Simulation summary

* PbGe3Te4 (R3m): DFT-PBEsol calculated band gap 0.48 eV
* C10H4O2Se4 (P-1), at the lattice parameters of C10H4O2S4: DD-r2SCANH calculated band gap 1.87 eV
* Sc4Mn2Fe2Si3Ge (Pm): HSE12 calculated band gap 0.00 eV
* AgInSe2 (P42/m), uniaxially strained by +1% along [100]: PBEsol+D3 calculated band gap 2.28 eV; vs experimental value: unstrained AgInSe2 (I-42d): band gap 1.18 eV
* Cs3RbOI2 (Immm): PBE0 calculated band gap 2.69 eV
* Ga3Al5As3Sb5 (R3m): vdW-DF2 calculated band gap 0.00 eV
* YPd2Al3 (P6/mmm), on the lattice of UPd2Al3: hybrid DFT (HSE06) calculated band gap 0.00 eV
* TiAuAl (P63/mmc), (10-10) biaxial strain, ε = +1.5%: DFT (r2SCAN) calculated band gap 0.00 eV
* Bi2Al3P3S3 (Pmm2): N12 calculated band gap 0.00 eV
* SnV4CGe4 (I-4m2), at the lattice parameters of SnSi4CGe4: DFT-PBEsol calculated band gap 0.00 eV
* InGa3SbAs3 (P1), at the lattice parameters of InAl3SbAs3: LC-ωPBE calculated band gap 4.94 eV
* ordered Sn0.5Ge2.5Pb (Pmm2), uniaxially strained by -1.5% along [001]: hybrid DFT (HSE06) calculated band gap 0.00 eV
* wolframite-type ScTaO4, uniaxially strained by -2.4% along [010]: M06-HF calculated band gap 12.85 eV
* Ba2WCuO6 (I4/mmm), (001) biaxial strain, ε = +2%: hybrid DFT (HSE06) calculated band gap 2.72 eV
* LaZn2GeC (Cmcm), +1.6% biaxial strain in the (001) plane: WC calculated band gap 0.00 eV
* NbMoSe4 (P-3m1): r2SCAN+rVV10 calculated band gap 0.00 eV